* missing O atom with 2 H atoms added, near the boundary of monoclinic HfO2(001) on amorphous SiO2, 0.2 Å into the monoclinic HfO2 from interface 1: HISS (remark: one site in one model; the defect moves or rebonds away from this site; a nearby site is lower; a lower state of another sort isn't counted; includes a wider rearrangement of the stack; not checked against measurements) binding energy of 2 H relative to free atoms (positive = bound), in charge state +2 before and after 3.43 eV
* V_O + 2H defect close to the Al2O3/GaN(0001) interface, 1.1 Å into the amorphous Al2O3 from interface 1, the Ga face, (0001), of GaN against Al2O3: HISS (remark: one site in one model; includes a wider rearrangement of the stack; a lower structure may be missing; not checked against measurements) binding energy of 2 H relative to free atoms (positive = bound), in charge state +2 before and after 4.96 eV, energy gained on binding 2 isolated hydrogen atoms, Fermi level at mid-gap of GaN 4.96 eV
* near-interface S vacancy complexed with 2 H atoms at a-HfO2/monolayer WS2, 1.5 Å into the monolayer WS2 from interface 1: HSE06+D3(BJ) (remark: one site in one model; its depth differs with its charge; not checked against measurements) binding energy of 2 H relative to free atoms (positive = bound), in charge state 0 before and after 5.70 eV